Calculations on C2 Si1 Ti1 (R3m) (+1% (0001) biaxial strain) with HSEsol yield a calculated smallest direct gap of 2.227 eV. With DFT-PBE, we obtain for diamond (C) a calculated smallest direct gap of 5.574 eV. As measured, C (Fd-3m) has a smallest direct gap of 7.12 eV (diamond, onset of direct absorption, natural diamond, optical absorption). Calculations on BaSrHf2O6 (P4/mmm) (+0.5% uniaxial strain along [001]) with SCAN yield a calculated smallest direct gap of 4.430 eV. Calculations on an ultrathin sheet of Cd1 O4 Pb3 (both in-plane lattice constants changed by +1.6%) with rev-vdW-DF2 yield a calculated smallest direct gap of 1.564 eV.